compound, space group, theory, inversion energy by r2SCAN (negative if inverted) [eV]
Ca2SnGe5Se8, Cmmm, r2SCAN with spin-orbit coupling, -0.58
NaHgAs, Pnma, r2SCAN with spin-orbit coupling, -0.70